First-principles data

reaction Ru(acac)2(CO)2* → Ru(CH3C(O)CHC(CH2)O)(acac)(CO)2* + H* on Ru(10-15) precovered with 1.2 acac per nm², 1.69 nm² cell, acac: acetylacetonate; harmonic transition-state theory on RPBE//rev-vdW-DF2 (remark: may be too fast, as any rise to the separated fragments isn't counted; the reactant is unbound in this method, so this means little); log₁₀ of the forward rate constant kf (s⁻¹) at 200 °C 10.2; log₁₀ of the forward rate constant kf (s⁻¹) at 300 °C 10.6; log₁₀ of the forward rate constant kf (s⁻¹) at 400 °C 10.8